non-crystalline InGaZnO4, O atom (neighbours Ga at 1.93 Å (which has 4 O), Zn at 1.98 Å (5 O), Zn at 2.14 Å (4 O), In at 2.15 Å (6 O)), defect-free, quenched sample 3, 1 eV broadening, energy scale calibrated to ZnO's measured peak; r²SCAN with half a core hole (remark: not checked against measurements; a learned potential made the glass); maximum cross-section σ_max of the 1st of 3 O K-edge absorption peaks 1.50 Mb; X-ray absorption cross-section σ at the 2nd of 3 O K-edge peaks 0.90 Mb; oxygen K-edge X-ray absorption cross section at peak 3 of 3 0.49 Mb